First-principles data

| Compound | Space group | Method | E_f [eV per atom] |
|---|---|---|---|
| perovskite lanthanum lutetium oxide | - | SevenNet-0 (machine-learned potential) | -3.61 |
| Ba2ZrTiO6 | P4/mmm | DFT-PBE | -3.18 |